Calculated properties

With PET-MAD-S 1.6+D3(BJ) (machine-learned potential), we obtain for InBNP (P3m1, No. 156) a bulk modulus B<sub>0</sub> of 139 GPa.
With DFT-PBEsol, we obtain for Hf<sub>3</sub>SnO<sub>8</sub> (I-42m, No. 121) a D<sub>calc</sub> of 9.839 g/cc, a nearest-neighbor distance averaged over all atoms of 2.031 Å, a lattice constant a of 5.042 Å, a unit cell dimension c of 10.39 Å and an average nearest-neighbor distance at the 4-coordinate Sn site of 1.986 Å.
Calculations on Ru5GeSi2 (P2/m) with DFT-PBE yield a shortest Ru–X distance (X in the first shell) of 2.378 Å and a largest Ru–ligand distance in the first coordination shell of 2.940 Å.
Calculations on Pt3HgO6 (Cmmm) with MACE-MPA-0 (machine-learned potential) yield a formation energy of -0.63 eV/atom.
With DFT-PBEsol, we obtain for TbTe2 (P4/nmm) a density of states N(E) averaged over approximately E<sub>F</sub> ± 0.2 eV of 2.671 states/eV per atom, a DOS spin polarization near E<sub>F</sub> of -94.02 % and a largest local spin magnetic moment μ<sub>spin</sub> of 5.653 Bohr magnetons.
Calculations on NaBi2 (Fd-3m) with revPBE+D3(BJ) (remark: doubtful: it includes the strain energy of another functional's geometry) yield a formation energy of -0.08 eV/atom.
With DFT-PBE, we obtain for Bi<sub>4</sub>AsO<sub>4</sub>Br (C2/m, No. 12) (under biaxial strain of -3% in the (001) plane, other dimensions fixed) an energy relative to the unstrained structure of 19.33 meV atom⁻¹ and an average of the two in-plane principal stresses (tension taken as positive) of -5.254 GPa.
With DFT-r2SCAN, we obtain for Hf2TiCN2 (Imm2) (+1.5% biaxial strain in the (001) plane) a volume per atom of 11.5 Å³ per atom.
Calculations on Ta<sub>2</sub>Se<sub>5</sub> (Cmmm, No. 65) with MACE-MPA-0 (machine-learned potential) yield a lowest optical-branch frequency at the BZ center (negative for an imaginary mode) of -28.08 cm^-1.
Calculations on Mg3P2 (P-3m1) with r2SCAN+D3(BJ) (remark: without LO-TO splitting) yield a highest-frequency Γ mode without LO–TO splitting of 356 cm^-1.
With rigid-ion Morse (force field), we obtain for Mg2GeSiO6 (R3) (remark: without LO-TO splitting) a highest-frequency Γ mode without LO–TO splitting of 892 cm^-1.
Calculations on Sn2PbSi5 (Cmm2) with PET-OMat-S (machine-learned potential) yield a bulk modulus B<sub>0</sub> of 57 GPa.